First-principles data

Crystal  Method  Result
Pb hopping along Si²⁺-S(for O)-Si³⁺ at a rough Si(001)/SiO2 interface (across 22: Si-O-Si 150°)  HSE06 (CP2K, on relaxed structures, arrangements: 3)  E_final − E_initial for the jump -0.890 eV
Si jump along O–Si(IV)–O around site 25 (120° and 124° Si–O–Si angles) in +1.5%-strained a-SiO2 (structural model E)  r2SCAN (CP2K, relaxed, cutoff ry: 1200, force limit: 0.02)  E_final − E_initial for the jump 0.520 eV
Sn diffusion (q = +1) along Si⁴⁺–S_O–Si⁴⁺ in a-SiO2 (model B, crossing 9, ∠Si–O–Si = 129°) at strain ε = -3.9%  HSE06  E_final − E_initial for the jump -2.44 eV
P diffusion hop via O-Ge-O, with Ge on the Si⁴⁺ site, in SiO2/Si(001) interface model A (around site 28, ∠Si-O-Si = 148° and 148°)  HSE06  E_final − E_initial for the jump 0.03 eV; hopping barrier 1.62 eV
Ge migration along Si⁰–Ge–CH2 (Ge substituting for Si³⁺ and CH2 for O) at the Si(110)/SiO2 interface (model G, entry 8, Si–Si distance 2.37 Å, Si–O–Si angle 130°) under +4.0% strain  HSE06 (VASP, on a learned potential's structure, mesh: 2, spin orbit: False)  E_final − E_initial for the jump -0.260 eV
O hopping along Si³⁺-AlH(for O)-Ge(for Si⁴⁺) at a Si(110)/SiO2 interface, model B (across 13: Si-O-Si 132°)  HSE06  E_final − E_initial for the jump 1.49 eV
Sb migration along the Si⁰-Si³⁺-O path at the Si(001)/SiO2 interface under +0.4% strain (model B, entry 5, Si-Si bond length 2.34 Å, Si-O-Si bond angle 137°)  HSE06 (CP2K, on relaxed structures, arrangements: 3)  E_final − E_initial for the jump 0.790 eV
elementary O diffusion step along O–Si(IV)–O in non-crystalline SiO2 (sample E, around site 1, 112° and 160° Si–O–Si bridges)  HSE06 (VASP, on relaxed structures, arrangements: 2, mesh: 1, repeats: 2x1x1)  E_final − E_initial for the jump -0.220 eV
As hopping along Si⁰-Si²⁺-O at a Si(001)/SiO2 interface, model A (entry 32: Si-Si 2.36 Å, Si-O-Si 142°) at -1.2% strain  r2SCAN (VASP, relaxed, arrangements: 3, force limit: 0.02, mesh: 4)  E_final − E_initial for the jump 0.320 eV
Pb hopping along Si⁰-Ge(for Si³⁺)-O at a Si(001)/SiO2 interface, model A (entry 2: Si-Si 2.33 Å, Si-O-Si 124°) at +2.5% strain  HSE06  E_final − E_initial for the jump -1.16 eV
Ga migration along Si⁴⁺-O-Si⁴⁺ in amorphous SiO2 containing an oxygen vacancy (across site 47, Si-O-Si angle 167°)  HSE06 (VASP, on relaxed structures, arrangements: 3, mesh: 1, relaxer: hse06, spin orbit: False)  E_final − E_initial for the jump -0.140 eV
B hopping along Si⁰-Si²⁺-O at a thick rough Si(001)/SiO2 interface, model C (entry 34: Si-Si 2.36 Å, Si-O-Si 138°)  r2SCAN (VASP, relaxed, arrangements: 3, mesh: 3)  E_final − E_initial for the jump -1.39 eV